Computed values

HSE06 ΔSCF on r2SCAN geometries run on rhombohedral LaAlO3 in R-3c, Mg on Al's site next to interstitial H, charge 0, atom: O with 1 H at 0.99 Å, 1 Al at 1.90 Å, 1 Mg at 2.10 Å and 4 La at 2.56 to 2.98 Å, 1.0 Å from the defect (remark: such values missed their lab check) finished: core-level O 1s binding-energy shift (relative to the perfect crystal) = 2.19 eV
r2SCAN ΔSCF run on baddeleyite-type HfO2, complex formed by a lanthanum-on-hafnium substitution and a tantalum-on-hafnium substitution, charge 0, atom: O with 1 Ta at 1.96 Å and 2 Hf at 2.13 to 2.18 Å, 2.0 Å from the defect (remark: such values missed their lab check) finished: core-level O 1s binding-energy shift (relative to the same site in the perfect crystal) = 0.40 eV, core-level O 1s binding-energy shift (relative to the mean over O's sites in the perfect crystal) = 0.16 eV, initial-state part of the O 1s shift (relative to the same site in the perfect crystal) = 0.55 eV, final-state (screening) part of the O 1s shift (relative to the same site in the perfect crystal) = -0.15 eV
PBEsol ΔSCF on r2SCAN+rVV10 geometries run on Mo(110), with half a layer of O in threefold hollows (2×1), O atom (in C4H10O3P; bonded to P, and to Mo of the surface; accepting an H bond from O) of reacted BuPO3H2 (split into C4H10O3P (on Mo) and H (on O)), coverage 0.55 per nm² (remark: not checked against measurements; other products may be lower) finished: core-level O 1s binding-energy shift (relative to O bonded to P in gaseous BuPO3H2, after adding the adsorbate-free surface's work function) = -0.04 eV
PBEsol ΔSCF on r2SCAN+rVV10 geometries run on OH-terminated β-Ga2O3(010) with 5.8 terminal and 5.8 bridging hydroxyls per nm², O atom (in HO2; bonded to H and O) of the adsorbed product of the step OH* + H2O2 → OOH* + H2O, areal coverage of 0.73 per square nanometer (remark: not checked against measurements; the product may have lower forms; less sure, as electrons probably drifted into a level that the hole pulls down) finished: core-level O 1s binding-energy shift (relative to O bonded to H and O in gaseous H2O2) = -2.24 eV